Computed values

We ran DFT-PBEsol on zirconium vanadium silicide (Zr15VSi16) (Cm, #8) and found that its energy of formation is -1.0 eV/atom.

When thallium samarium fluoride (TlSmF4) (Pnma, #62) is calculated with DFT-r2SCAN, the volume is 16 Å³/atom.